Calculated properties

According to r2SCAN, YAg2GaSi (Cmcm) has an avg. distance from Ga to its 5 NNs of 2.554 angstrom.